Relaxed structures from a DFT study of these cases:
- a Si vacancy with added 2 H near the interface of HfO2 on Si(001)
- a Si vacancy near the interface of HfO2 on Si(001)

They can include metastable forms and reference structures, such as a clean host or a free molecule. Learned potentials proposed many of the starting structures, and made any amorphous part.

A periodic cell (H6Hf39O90Si103, charge -1, net moment 1 μB), relaxed in r2SCAN:
238
Lattice="10.8885 0 0 0 10.8885 0 -0.3885 -0.5417 31.6355" pbc="T T T"
O 1.357 9.352 0.15
O 1.214 4.148 0.264
Si 7.656 8.379 0.374
Si 0.179 10.474 0.395
Si 5.383 10.712 0.428
Si 2.423 3.068 0.535
Si -0.002 5.184 0.647
Si 7.471 3.176 0.724
Si 5.849 4.968 0.716
Si 2.417 8.219 0.678
Si 1.255 1.308 1.673
Si 9.348 9.47 1.687
Si 6.566 1.333 1.835
Si 9.327 4.019 1.923
Si 3.997 4.099 1.92
Si 6.718 6.789 1.888
Si 3.952 9.496 1.875
Si 1.164 6.744 1.958
Si 8.04 -0.024 3.107
Si 10.751 2.598 3.144
Si 2.575 0.011 3.171
Si 5.306 8.12 3.225
Si 10.653 8.146 3.194
Si 5.247 2.653 3.272
Si 2.61 5.44 3.265
Si 8.075 5.466 3.29
Si 9.382 1.297 4.541
Si 1.219 4.013 4.528
Si 1.182 9.516 4.517
Si 6.692 9.511 4.524
Si 3.906 1.312 4.617
Si 6.654 4.055 4.568
Si 3.936 6.8 4.622
Si 9.411 6.798 4.649
Si 5.318 -0.044 5.916
Si 10.728 -0.043 5.923
Si 2.562 2.692 5.945
Si 8.035 2.686 5.907
Si 5.292 5.403 5.946
Si 10.787 5.396 5.929
Si 2.544 8.166 5.924
Si 8.015 8.162 5.939
Si 1.203 1.326 7.277
Si 6.667 1.329 7.288
Si 3.927 4.049 7.32
Si 9.403 4.045 7.272
Si 1.233 6.766 7.315
Si 6.661 6.78 7.274
Si 3.936 9.504 7.276
Si 9.379 9.496 7.313
Si 2.58 -0.015 8.63
Si 10.777 2.705 8.64
Si 8.039 5.423 8.611
Si 5.276 8.112 8.622
Si 8.018 -0.03 8.67
Si 5.304 2.682 8.666
Si 2.583 5.411 8.704
Si 10.738 8.125 8.667
Si 3.904 1.338 10.03
Si 9.426 1.347 9.979
Si 6.683 4.087 9.981
Si 9.38 6.747 10.026
Si 3.97 6.767 10.047
Si 1.242 9.5 9.994
Si 6.621 9.461 9.987
Si 1.233 4.025 10.075
Si 5.235 -0.086 11.335
Si -0.091 0.004 11.345
Si 8.094 2.75 11.293
Si 5.328 5.389 11.406
Si 10.739 5.395 11.415
Si 2.582 8.138 11.372
Si 7.966 8.09 11.353
Si 2.653 2.73 11.487
Si 6.689 1.335 12.469
Si 9.384 9.489 12.576
Si 1.262 6.753 12.734
Si 1.23 1.35 12.801
Si 9.363 4.066 12.813
Si 6.654 6.734 12.805
Si 3.891 9.479 12.801
Si 4.097 4.039 12.872
H 5.901 2.206 13.371
Si 8.019 0.03 13.806
Si 10.677 8.115 13.946
Si 2.691 5.422 14.107
Si 5.222 8.068 14.143
Si 2.503 -0.065 14.204
Si -0.113 2.735 14.181
Si 7.942 5.334 14.237
H 4.756 1.886 14.752
Si 6.668 9.602 15.138
Si 9.19 1.38 15.303
Si 6.343 4.037 15.422
Si 9.445 6.748 15.394
Si 1.054 9.419 15.411
Si 1.334 4.117 15.524
Si 3.843 1.185 15.695
Si 3.907 6.748 15.678
Si 8.104 8.345 16.412
Si 10.276 -0.25 16.54
Si 7.504 2.372 16.659
Si 0.327 5.886 16.712
Si 1.955 7.656 16.663
Si 5.522 -0.057 16.773
Si 2.92 2.993 16.928
Si 5.177 5.212 17.103
O 9.147 9.507 17.195
O 6.569 1.122 17.291
O 6.987 7.651 17.328
O 4.051 4.025 17.639
H 8.176 2.948 17.86
O 10.574 0.434 18.017
O 5.042 9.835 18.01
H 2.113 8.105 18.067
O -0.027 5.431 18.228
O 2.341 2.386 18.345
O 5.742 5.771 18.562
Hf 5.966 7.986 19.014
Hf 9.199 10.237 19.293
O 7.695 8.984 19.414
Hf 0.969 1.4 19.452
O 1.66 10.305 19.545
O 3.893 7.887 19.586
Hf 3.665 9.99 19.711
O 10.549 2.844 19.784
O 8.053 0.903 19.877
O 4.295 1.066 19.917
O 8.56 6.166 19.851
O 5.937 3.017 20.042
Hf 10.093 4.868 19.954
Hf 3.898 3.18 20.148
O 10.097 8.757 20.294
Hf 6.802 4.974 20.427
O 2.452 4.572 20.483
O 8.474 3.785 20.635
O 5.462 9.749 20.653
O 10.46 0.385 20.78
Hf 6.214 0.93 20.763
O 6.499 7.147 20.765
O 4.789 5.074 21.043
O 2.052 1.971 21.071
Hf 3.317 6.623 21.131
Hf 8.366 7.86 21.17
Hf 9.187 2.024 21.363
O 0.319 5.28 21.541
Hf 0.834 9.588 21.469
O 1.495 7.654 21.575
O 2.927 10.079 21.64
O 7.616 9.896 21.891
O 7.294 1.958 22.176
O 4.007 2.899 22.216
Hf 1.646 3.812 22.274
O 4.392 7.677 22.336
O 9.117 6.354 22.422
O 6.876 4.951 22.488
O 5.229 0.503 22.648
O -0.247 2.829 22.557
Hf 3.185 0.89 22.729
Hf 5.685 9.117 22.738
O 10.16 8.739 22.843
O 3.014 5.442 22.931
Hf 0.141 6.77 22.993
Hf 4.992 4.531 23.201
O 1.041 -0.25 23.27
O 7.396 7.969 23.259
O 9.192 0.781 23.408
O 2.019 2.263 23.682
Hf 8.604 9.762 23.714
Hf 7.811 6.013 24.01
Hf 0.187 1.486 24.083
Hf 6.775 1.496 24.083
O 0.847 5.049 24.059
O 1.622 7.739 24.344
O 5.96 3.249 24.389
O 6.653 10.365 24.429
O 3.289 -0.235 24.488
O 5.703 5.996 24.511
O 9.922 6.665 24.841
O 4.95 8.596 24.754
Hf 2.604 6.001 24.941
O 3.644 4.245 25.087
O 8.532 4.423 25.21
Hf 1.648 9.591 25.252
O 0.233 2.867 25.538
O 5.126 1.345 25.6
O 8.844 9.621 25.708
O 0.715 0.41 25.797
O 7.98 1.521 25.769
Hf 10.502 4.813 25.763
O 7.636 7.04 25.847
Hf 4.778 10.283 25.884
Hf 5.66 7.262 26.091
Hf 4.374 3.004 26.398
O 1.399 5.663 26.543
O 3.648 6.834 26.49
Hf 9.395 7.778 26.567
O 0.335 8.719 26.726
Hf 7.79 3.294 26.847
O 3.047 9.494 26.78
O 5.932 4.194 26.89
O 6.222 9.208 27.049
Hf 7.999 -0.125 27.309
O 2.499 2.7 27.341
Hf 0.472 1.833 27.357
O 9.766 3.388 27.359
O 9.885 6 27.512
O 4.488 0.331 27.941
O 9.812 0.502 27.865
O 7.094 1.712 28.027
Hf 2.32 6.668 28.112
O 6.103 6.741 28.112
O 8.887 8.903 28.218
O 1.429 0.225 28.548
O 7.819 4.336 28.741
O 3.666 5.294 28.684
Hf -0.076 9.725 28.68
O 4.726 2.96 28.761
Hf 3.118 9.932 28.794
Hf 5.848 4.896 28.876
Hf 10.081 4.631 29.019
O 1.638 8.462 28.99
O 0.523 2.978 29.094
O 6.933 -0.434 29.188
Hf 2.499 3.622 29.155
O 1.191 5.37 29.181
Hf 6.369 8.487 29.176
Hf 5.626 1.173 29.279
O 4.387 8.464 29.256
O 7.501 7.357 30.48
O 10.219 10.233 30.516
O 4.446 -0.017 30.66
O 2.787 2.423 30.731
O 5.372 4.866 30.796
H 7.293 2.299 30.88
O 9.777 5.114 30.919
H 2.678 7 31.156
O 6.107 9.019 31.574

A periodic cell (H6Hf39O90Si103, charge -2), relaxed in r2SCAN:
238
Lattice="10.8885 0 0 0 10.8885 0 -0.3885 -0.5417 31.6355" pbc="T T T"
O 1.335 9.335 0.147
O 1.194 4.135 0.257
Si 7.64 8.37 0.37
Si 0.166 10.466 0.392
Si 5.366 10.705 0.423
Si 2.409 3.059 0.529
Si 10.873 5.176 0.646
Si 7.452 3.166 0.724
Si 5.833 4.961 0.714
Si 2.4 8.208 0.68
Si 1.242 1.299 1.67
Si 9.331 9.461 1.682
Si 6.55 1.321 1.834
Si 9.31 4.01 1.919
Si 3.979 4.09 1.914
Si 6.702 6.781 1.887
Si 3.936 9.489 1.872
Si 1.149 6.732 1.96
Si 8.023 -0.039 3.107
Si 10.733 2.586 3.143
Si 2.558 0.001 3.172
Si 5.29 8.11 3.225
Si 10.634 8.135 3.192
Si 5.226 2.642 3.267
Si 2.593 5.425 3.266
Si 8.057 5.456 3.29
Si 9.363 1.283 4.541
Si 1.201 3.998 4.53
Si 1.161 9.505 4.515
Si 6.676 9.497 4.529
Si 3.89 1.301 4.619
Si 6.63 4.043 4.564
Si 3.919 6.786 4.621
Si 9.392 6.788 4.651
Si 5.301 -0.056 5.92
Si 10.709 -0.058 5.928
Si 2.543 2.677 5.949
Si 8.002 2.666 5.9
Si 10.764 5.381 5.929
Si 2.524 8.152 5.918
Si 5.276 5.394 5.95
Si 7.997 8.147 5.951
Si 1.186 1.311 7.281
Si 6.648 1.311 7.301
Si 3.91 4.037 7.323
Si 9.365 4.029 7.256
Si 1.209 6.758 7.31
Si 6.64 6.766 7.291
Si 3.918 9.485 7.271
Si 9.357 9.488 7.326
Si 2.569 -0.038 8.629
Si 10.71 2.672 8.617
Si 8.013 5.392 8.624
Si 5.267 8.12 8.634
Si 8 -0.045 8.696
Si 5.281 2.668 8.675
Si 2.562 5.407 8.696
Si 10.719 8.112 8.674
Si 3.908 1.291 10.034
Si 9.385 1.345 10.019
Si 1.15 4.023 10.008
Si 6.687 4.03 10.006
Si 9.352 6.731 10.027
Si 3.951 6.773 10.04
Si 1.23 9.485 10
Si 6.584 9.479 10.033
Si -0.12 -0.026 11.351
Si 5.3 -0.002 11.434
Si 7.989 2.638 11.39
Si 2.5 2.655 11.357
Si 5.316 5.378 11.37
Si 10.71 5.38 11.413
Si 7.941 8.069 11.359
Si 2.59 8.152 11.387
Si 3.838 4.077 12.643
Si 9.337 9.486 12.591
Si 1.231 6.769 12.718
Si 1.21 1.303 12.82
Si 6.457 1.546 12.771
Si 9.345 4.014 12.79
Si 6.62 6.71 12.818
Si 3.9 9.516 12.806
H 4.549 3.124 13.524
Si 7.927 0.065 13.727
Si 10.679 8.145 13.943
Si 2.617 5.418 14.098
Si -0.127 2.71 14.183
Si 8.005 5.356 14.216
Si 5.225 8.085 14.151
Si 2.59 0.002 14.258
H 5.594 3.498 14.882
Si 6.687 9.611 15.147
Si 9.207 1.279 15.256
Si 9.483 6.759 15.389
Si 1.122 9.416 15.392
Si 1.348 4.052 15.542
Si 4.007 1.311 15.591
Si 3.925 6.709 15.641
Si 6.658 4.097 15.729
Si 8.123 8.344 16.409
Si 10.333 10.601 16.525
Si 1.979 7.622 16.637
Si 0.351 5.852 16.695
Si 5.517 -0.015 16.751
Si 7.673 2.242 16.777
Si 2.981 2.907 16.911
Si 5.17 5.226 17.162
O 9.189 9.487 17.203
O 6.646 1.066 17.377
O 7.021 7.645 17.351
O 4.088 4.007 17.653
H 8.437 2.76 17.944
O 10.593 0.448 17.997
H 2.154 8.052 18.046
O 5.069 9.848 18.016
O -0.032 5.439 18.222
O 2.397 2.443 18.41
O 5.712 5.825 18.603
Hf 5.981 8.032 19.012
Hf 9.221 10.256 19.275
Hf 0.984 1.421 19.426
O 7.714 9.012 19.423
O 1.672 10.327 19.534
O 3.899 7.921 19.598
Hf 3.678 10.023 19.675
O 10.56 2.862 19.786
O 8.074 0.915 19.893
O 4.3 1.094 19.945
Hf 10.097 4.886 19.948
O 8.562 6.188 19.855
O 5.942 3.05 20.032
Hf 3.892 3.206 20.097
O 10.115 8.777 20.282
Hf 6.806 5.006 20.438
O 2.462 4.602 20.482
O 8.478 3.803 20.626
O 5.469 9.782 20.65
O 10.478 0.404 20.773
Hf 6.224 0.962 20.754
O 6.51 7.192 20.784
O 2.045 1.987 21.071
O 4.797 5.107 21.053
Hf 3.326 6.649 21.124
Hf 8.384 7.887 21.17
Hf 9.201 2.042 21.354
O 0.326 5.293 21.538
Hf 0.848 9.61 21.455
O 1.498 7.67 21.575
O 2.932 10.104 21.626
O 7.621 9.907 21.9
O 7.306 1.984 22.173
O 4 2.929 22.199
Hf 1.661 3.823 22.263
O 4.391 7.699 22.343
O 9.121 6.364 22.422
O 6.881 4.962 22.493
O 5.244 0.534 22.646
O -0.237 2.846 22.559
Hf 3.203 0.917 22.698
Hf 5.696 9.13 22.723
O 10.153 8.746 22.83
O 3.016 5.462 22.932
Hf 0.145 6.783 22.985
Hf 4.988 4.544 23.19
O 1.035 -0.25 23.274
O 7.405 7.983 23.273
O 9.198 0.797 23.41
O 2.032 2.27 23.679
Hf 8.611 9.777 23.713
Hf 7.815 6.029 24.009
Hf 0.199 1.499 24.073
Hf 6.78 1.511 24.073
O 0.85 5.064 24.059
O 1.623 7.752 24.342
O 5.951 3.257 24.384
O 6.653 10.381 24.428
O 3.298 -0.222 24.471
O 5.705 6.006 24.511
O 9.925 6.677 24.84
O 4.958 8.606 24.752
Hf 2.605 6.015 24.937
O 3.642 4.259 25.084
O 8.534 4.434 25.212
Hf 1.655 9.611 25.234
O 0.237 2.879 25.534
O 5.13 1.356 25.603
O 8.84 9.631 25.709
O 0.723 0.425 25.794
O 7.978 1.53 25.771
Hf 10.506 4.825 25.759
O 7.64 7.046 25.854
Hf 4.781 10.294 25.872
Hf 5.663 7.272 26.086
Hf 4.376 3.016 26.388
O 1.402 5.675 26.545
O 3.65 6.847 26.489
Hf 9.4 7.789 26.564
O 0.335 8.736 26.718
Hf 7.794 3.3 26.845
O 3.049 9.511 26.77
O 5.936 4.198 26.89
O 6.223 9.217 27.05
Hf 7.997 -0.119 27.309
Hf 0.473 1.842 27.349
O 2.503 2.708 27.336
O 9.769 3.397 27.356
O 9.889 6.01 27.512
O 4.494 0.337 27.939
O 9.813 0.512 27.86
O 7.099 1.718 28.033
Hf 2.328 6.677 28.112
O 6.102 6.745 28.11
O 8.891 8.912 28.216
O 1.431 0.235 28.545
O 7.822 4.343 28.74
O 3.671 5.298 28.678
Hf -0.074 9.734 28.673
O 4.728 2.964 28.763
Hf 3.119 9.942 28.784
Hf 5.852 4.901 28.876
Hf 10.088 4.639 29.016
O 1.636 8.471 28.983
O 0.527 2.987 29.087
O 6.932 -0.432 29.192
Hf 2.504 3.626 29.151
O 1.198 5.377 29.182
O 4.374 8.458 29.24
Hf 6.358 8.49 29.174
Hf 5.629 1.179 29.28
O 7.487 7.352 30.474
O 10.218 10.235 30.51
O 4.435 -0.024 30.65
O 2.777 2.421 30.725
O 5.366 4.863 30.794
H 7.27 2.291 30.876
O 9.772 5.114 30.915
H 2.661 6.991 31.156
O 6.089 9.009 31.564

A periodic cell (H6Hf39O90Si103, charge -1, net moment 1 μB), relaxed in r2SCAN:
238
Lattice="10.8885 0 0 0 10.8885 0 -0.3885 -0.5417 31.6355" pbc="T T T"
O 1.321 9.343 0.151
O 1.179 4.14 0.265
Si 7.629 8.379 0.374
Si 0.153 10.476 0.39
Si 5.354 10.711 0.421
Si 2.396 3.069 0.53
Si 10.859 5.185 0.643
Si 7.437 3.176 0.727
Si 5.82 4.972 0.713
Si 2.386 8.215 0.679
Si 1.227 1.309 1.668
Si 9.318 9.474 1.682
Si 6.529 1.333 1.835
Si 9.294 4.023 1.918
Si 3.964 4.104 1.913
Si 6.686 6.792 1.887
Si 3.92 9.499 1.87
Si 1.132 6.742 1.959
Si 8.005 -0.026 3.103
Si 10.716 2.598 3.138
Si 2.54 0.012 3.168
Si 5.272 8.12 3.221
Si 10.618 8.147 3.19
Si 5.205 2.656 3.268
Si 2.577 5.436 3.264
Si 8.04 5.467 3.288
Si 9.344 1.297 4.535
Si 1.181 4.01 4.524
Si 1.143 9.518 4.511
Si 6.657 9.511 4.523
Si 3.864 1.317 4.617
Si 6.612 4.057 4.562
Si 3.901 6.799 4.616
Si 9.373 6.802 4.647
Si 5.281 -0.039 5.908
Si 10.686 -0.045 5.92
Si 2.513 2.689 5.95
Si 7.987 2.681 5.895
Si 5.256 5.407 5.946
Si 10.747 5.395 5.921
Si 2.505 8.164 5.911
Si 7.978 8.162 5.944
Si 1.149 1.322 7.285
Si 6.63 1.325 7.289
Si 3.888 4.049 7.313
Si 9.349 4.044 7.25
Si 1.19 6.771 7.302
Si 6.623 6.783 7.283
Si 3.897 9.505 7.254
Si 9.338 9.5 7.321
Si 2.537 -0.034 8.615
Si 10.678 2.689 8.63
Si 8.004 5.414 8.612
Si 5.245 8.144 8.615
Si 7.976 -0.029 8.688
Si 5.262 2.679 8.66
Si 2.541 5.418 8.684
Si 10.699 8.124 8.667
Si 3.869 1.31 10.005
Si 9.342 1.355 10.033
Si 1.135 4.037 10.006
Si 6.651 4.069 9.979
Si 9.338 6.747 10.025
Si 3.921 6.807 10.009
Si 1.199 9.498 9.997
Si 6.577 9.484 10.02
Si 5.299 5.438 11.327
Si -0.137 -0.005 11.354
Si 5.205 -0.047 11.391
Si 2.487 2.666 11.351
Si 7.965 2.72 11.389
Si 10.698 5.392 11.41
Si 2.554 8.149 11.377
Si 7.93 8.084 11.363
Si 3.885 4.076 12.587
Si 9.355 9.476 12.589
Si 6.529 1.385 12.662
Si 1.246 6.737 12.726
Si 1.207 1.308 12.819
Si 9.347 4.038 12.809
Si 6.614 6.718 12.813
Si 3.861 9.488 12.812
H 4.771 3.126 13.308
Si 7.962 0.019 13.808
Si 10.702 8.132 13.952
Si 2.662 5.372 14.106
Si 5.217 8.079 14.146
Si -0.126 2.712 14.18
Si 8.008 5.378 14.224
Si 2.583 -0.002 14.257
H 5.653 3.493 14.862
Si 6.679 9.576 15.176
Si 9.224 1.297 15.289
Si 9.496 6.76 15.401
Si 1.128 9.412 15.405
Si 4.07 1.307 15.517
Si 1.354 4.038 15.539
Si 3.933 6.704 15.641
Si 6.681 4.11 15.742
Si 8.13 8.326 16.434
Si 10.338 10.591 16.539
Si 1.988 7.611 16.64
Si 0.363 5.839 16.699
Si 5.524 -0.021 16.759
Si 7.681 2.252 16.805
Si 3.009 2.895 16.884
Si 5.173 5.229 17.162
O 9.19 9.482 17.203
O 6.645 1.073 17.37
O 7.022 7.625 17.362
O 4.087 4.006 17.61
O 10.604 0.435 18.002
H 8.438 2.761 17.977
H 2.174 8.031 18.049
O 5.055 9.852 18.009
O -0.018 5.422 18.218
O 2.423 2.365 18.346
O 5.708 5.81 18.604
Hf 5.985 8.021 19.035
Hf 9.235 10.246 19.288
Hf 1.005 1.413 19.432
O 7.724 9.003 19.421
O 1.68 10.312 19.533
O 3.905 7.907 19.595
Hf 3.683 10.01 19.69
O 10.58 2.852 19.778
O 8.09 0.908 19.889
O 4.329 1.074 19.95
O 8.575 6.173 19.852
O 5.966 3.038 20.029
Hf 10.111 4.874 19.955
Hf 3.926 3.184 20.139
O 10.126 8.762 20.286
O 2.48 4.578 20.476
Hf 6.824 4.986 20.45
O 8.499 3.791 20.639
O 5.483 9.75 20.646
O 10.493 0.394 20.772
Hf 6.247 0.921 20.767
O 6.524 7.17 20.782
O 2.072 1.977 21.064
O 4.812 5.085 21.062
Hf 3.336 6.632 21.13
Hf 8.397 7.874 21.173
Hf 9.214 2.028 21.364
O 0.345 5.287 21.536
Hf 0.859 9.598 21.463
O 1.513 7.66 21.576
O 2.944 10.089 21.631
O 7.625 9.912 21.896
O 7.315 1.965 22.177
O 4.029 2.905 22.213
Hf 1.671 3.815 22.266
O 4.406 7.682 22.34
O 9.135 6.354 22.418
O 6.898 4.949 22.498
O 5.253 0.503 22.649
O -0.221 2.837 22.555
Hf 3.211 0.896 22.716
Hf 5.704 9.116 22.737
O 10.166 8.741 22.83
O 3.026 5.447 22.931
Hf 0.158 6.775 22.989
Hf 5.005 4.536 23.205
O 1.053 -0.253 23.272
O 7.421 7.979 23.264
O 9.218 0.789 23.402
O 2.044 2.265 23.677
Hf 8.622 9.772 23.715
Hf 7.831 6.023 24.013
Hf 0.212 1.492 24.079
Hf 6.787 1.502 24.081
O 0.859 5.055 24.058
O 1.633 7.743 24.342
O 5.974 3.254 24.395
O 6.671 10.371 24.435
O 3.305 -0.235 24.479
O 5.721 6.002 24.51
O 9.934 6.671 24.838
O 4.968 8.6 24.751
Hf 2.614 6.006 24.94
O 3.658 4.252 25.085
O 8.545 4.43 25.211
Hf 1.662 9.598 25.245
O 0.249 2.873 25.536
O 5.133 1.349 25.595
O 8.86 9.627 25.707
O 0.731 0.417 25.795
O 7.992 1.525 25.767
Hf 10.515 4.817 25.76
O 7.65 7.046 25.85
Hf 4.789 10.287 25.879
Hf 5.672 7.265 26.089
Hf 4.383 3.007 26.395
O 1.411 5.669 26.545
O 3.659 6.843 26.486
Hf 9.41 7.783 26.566
O 0.348 8.725 26.724
Hf 7.799 3.297 26.842
O 3.057 9.502 26.775
O 5.94 4.196 26.892
O 6.231 9.21 27.05
Hf 8.008 -0.124 27.307
O 2.51 2.704 27.338
Hf 0.48 1.838 27.353
O 9.775 3.392 27.355
O 9.897 6.004 27.51
O 4.499 0.334 27.936
O 9.821 0.507 27.86
O 7.1 1.712 28.023
Hf 2.334 6.677 28.112
O 6.113 6.741 28.109
O 8.899 8.907 28.215
O 1.437 0.232 28.548
O 7.827 4.336 28.739
O 3.676 5.298 28.675
Hf -0.068 9.731 28.679
O 4.734 2.961 28.767
Hf 3.124 9.941 28.791
Hf 5.859 4.898 28.876
Hf 10.093 4.636 29.015
O 1.643 8.471 28.992
O 0.533 2.986 29.088
Hf 2.509 3.628 29.15
O 6.938 -0.435 29.192
O 1.203 5.377 29.183
O 4.38 8.454 29.241
Hf 6.362 8.488 29.171
Hf 5.636 1.175 29.276
O 7.482 7.358 30.483
O 10.208 10.244 30.509
O 4.427 -0.023 30.645
O 2.773 2.431 30.733
O 5.36 4.87 30.793
H 7.26 2.297 30.882
O 9.765 5.122 30.91
H 2.651 6.995 31.16
O 6.081 9.018 31.574

A periodic cell (H6Hf39O90Si103, charge -2), relaxed in r2SCAN:
238
Lattice="10.8885 0 0 0 10.8885 0 -0.3885 -0.5417 31.6355" pbc="T T T"
O 1.332 9.34 0.148
O 1.188 4.139 0.259
Si 7.636 8.374 0.373
Si 0.162 10.471 0.393
Si 5.361 10.707 0.424
Si 2.404 3.065 0.532
Si 10.868 5.181 0.647
Si 7.446 3.172 0.727
Si 5.829 4.968 0.715
Si 2.395 8.213 0.682
Si 1.237 1.304 1.672
Si 9.327 9.467 1.684
Si 6.541 1.327 1.835
Si 9.305 4.016 1.922
Si 3.972 4.1 1.915
Si 6.698 6.787 1.89
Si 3.931 9.494 1.875
Si 1.143 6.737 1.962
Si 8.017 -0.031 3.107
Si 10.729 2.594 3.145
Si 2.553 0.007 3.174
Si 5.285 8.115 3.227
Si 10.629 8.142 3.194
Si 5.217 2.652 3.267
Si 2.588 5.433 3.27
Si 8.052 5.462 3.293
Si 9.358 1.29 4.541
Si 1.195 4.006 4.534
Si 1.157 9.51 4.518
Si 6.67 9.506 4.528
Si 3.881 1.313 4.62
Si 6.623 4.051 4.565
Si 3.914 6.793 4.625
Si 9.388 6.795 4.653
Si 5.295 -0.044 5.915
Si 10.704 -0.05 5.927
Si 7.999 2.675 5.9
Si 10.76 5.389 5.934
Si 2.52 8.158 5.923
Si 7.992 8.156 5.949
Si 2.535 2.686 5.957
Si 5.27 5.399 5.955
Si 1.173 1.317 7.288
Si 6.646 1.317 7.298
Si 3.907 4.043 7.331
Si 9.359 4.033 7.259
Si 1.213 6.757 7.317
Si 6.638 6.777 7.29
Si 3.915 9.501 7.266
Si 9.358 9.49 7.324
Si 2.563 -0.029 8.629
Si 10.716 2.694 8.63
Si 8.009 5.402 8.622
Si 5.251 8.122 8.626
Si 7.997 -0.039 8.69
Si 5.283 2.669 8.677
Si 2.562 5.411 8.711
Si 10.72 8.115 8.674
Si 3.875 1.326 10.035
Si 9.388 1.345 10.015
Si 1.175 4.013 10.039
Si 6.644 4.08 10.005
Si 9.358 6.73 10.026
Si 3.96 6.774 10.05
Si 1.227 9.49 10.001
Si 6.594 9.463 10.014
Si 8.041 2.741 11.343
Si 5.22 -0.07 11.375
Si -0.102 -0.011 11.355
Si 2.574 2.724 11.428
Si 5.236 5.339 11.417
Si 10.734 5.392 11.415
Si 2.578 8.139 11.385
Si 7.936 8.05 11.358
Si 6.677 1.314 12.567
Si 9.401 9.424 12.56
Si 1.29 6.718 12.746
Si 1.244 1.317 12.808
Si 4.071 3.861 12.819
Si 9.379 4.043 12.817
Si 6.61 6.68 12.798
Si 3.881 9.484 12.827
H 5.944 2.006 13.65
Si 8.041 -0.055 13.787
Si -0.159 8.105 13.944
Si 2.715 5.316 14.047
Si 5.23 8.05 14.146
Si -0.097 2.707 14.183
Si 8.008 5.366 14.228
Si 2.595 0.006 14.265
H 5.563 3.643 14.697
Si 6.668 9.581 15.161
Si 9.232 1.29 15.268
Si 9.493 6.761 15.393
Si 1.132 9.414 15.396
Si 1.373 4.062 15.531
Si 4.013 1.321 15.593
Si 3.918 6.675 15.628
Si 6.618 4.079 15.686
Si 8.13 8.335 16.418
Si 10.342 10.595 16.534
Si 1.99 7.611 16.63
Si 7.642 2.235 16.749
Si 0.363 5.847 16.692
Si 5.505 -0.022 16.755
Si 2.977 2.908 16.915
Si 5.165 5.215 17.155
O 9.189 9.488 17.203
O 6.651 1.045 17.376
O 7.038 7.628 17.361
O 4.082 4.004 17.667
H 8.401 2.782 17.908
O 10.597 0.441 18.005
H 2.177 8.04 18.038
O 5.071 9.835 18.019
O -0.022 5.427 18.218
O 2.396 2.429 18.409
O 5.727 5.805 18.594
Hf 5.984 8.02 19.011
Hf 9.219 10.252 19.279
Hf 0.987 1.414 19.432
O 7.713 9.008 19.424
O 1.674 10.318 19.539
O 3.904 7.91 19.6
Hf 3.681 10.013 19.68
O 10.564 2.855 19.787
O 8.076 0.913 19.893
O 4.302 1.085 19.945
Hf 10.104 4.88 19.944
O 8.57 6.183 19.856
O 5.944 3.042 20.033
Hf 3.894 3.2 20.097
O 10.115 8.772 20.284
Hf 6.809 4.999 20.435
O 2.462 4.594 20.484
O 8.481 3.798 20.622
O 5.47 9.774 20.655
O 10.478 0.398 20.777
Hf 6.226 0.956 20.756
O 6.513 7.18 20.779
O 4.799 5.1 21.049
O 2.048 1.98 21.075
Hf 3.329 6.642 21.126
Hf 8.385 7.88 21.17
Hf 9.203 2.039 21.355
O 0.327 5.288 21.538
Hf 0.85 9.604 21.458
O 1.5 7.665 21.577
O 2.934 10.098 21.631
O 7.622 9.906 21.901
O 7.308 1.98 22.174
O 4.004 2.923 22.2
Hf 1.663 3.818 22.265
O 4.396 7.692 22.343
O 9.122 6.359 22.424
O 6.883 4.958 22.492
O 5.247 0.53 22.648
O -0.235 2.841 22.561
Hf 3.205 0.913 22.701
Hf 5.696 9.127 22.726
O 10.155 8.741 22.832
O 3.019 5.456 22.933
Hf 0.147 6.777 22.986
Hf 4.992 4.538 23.19
O 1.036 -0.255 23.277
O 7.405 7.979 23.271
O 9.198 0.793 23.413
O 2.034 2.266 23.681
Hf 8.612 9.772 23.713
Hf 7.815 6.025 24.009
Hf 0.2 1.494 24.076
Hf 6.783 1.507 24.074
O 0.852 5.059 24.06
O 1.625 7.747 24.343
O 5.957 3.254 24.384
O 6.655 10.377 24.43
O 3.299 -0.226 24.474
O 5.706 6.002 24.511
O 9.927 6.673 24.841
O 4.958 8.603 24.753
Hf 2.607 6.011 24.938
O 3.644 4.254 25.085
O 8.535 4.431 25.213
Hf 1.656 9.606 25.235
O 0.237 2.875 25.535
O 5.131 1.354 25.602
O 8.842 9.628 25.71
O 0.725 0.422 25.797
O 7.98 1.527 25.773
Hf 10.507 4.822 25.76
O 7.641 7.044 25.853
Hf 4.782 10.291 25.874
Hf 5.664 7.269 26.086
Hf 4.376 3.011 26.391
O 1.403 5.671 26.545
O 3.651 6.844 26.489
Hf 9.401 7.786 26.564
O 0.337 8.732 26.719
Hf 7.794 3.297 26.845
O 3.05 9.508 26.772
O 5.935 4.195 26.891
O 6.224 9.215 27.051
Hf 7.998 -0.122 27.31
O 2.503 2.705 27.338
Hf 0.473 1.84 27.351
O 9.769 3.394 27.357
O 9.89 6.008 27.513
O 4.494 0.336 27.94
O 9.814 0.509 27.861
O 7.098 1.716 28.033
Hf 2.329 6.676 28.112
O 6.104 6.743 28.11
O 8.892 8.909 28.217
O 1.432 0.233 28.547
O 7.823 4.341 28.74
O 3.671 5.297 28.679
Hf -0.074 9.732 28.675
O 4.728 2.962 28.767
Hf 3.119 9.941 28.786
Hf 5.853 4.899 28.876
Hf 10.087 4.638 29.017
O 1.636 8.47 28.985
O 0.527 2.986 29.089
O 6.932 -0.434 29.193
Hf 2.503 3.626 29.152
O 1.198 5.376 29.183
O 4.373 8.455 29.241
Hf 6.357 8.489 29.175
Hf 5.629 1.177 29.281
O 7.485 7.355 30.478
O 10.215 10.238 30.51
O 4.43 -0.025 30.649
O 2.774 2.425 30.73
O 5.366 4.869 30.794
H 7.265 2.296 30.88
O 9.769 5.118 30.914
H 2.658 6.994 31.16
O 6.084 9.013 31.566
